DFT results

## tetragonal AgGaSe2(110)/mullite-type Bi2Al4O9(100) interface
r2SCAN+rVV10 results
separation work: 0.776 J/m^2
smallest cross-interface atomic separation: 1.85 Å
interface dipole potential: 1.89 eV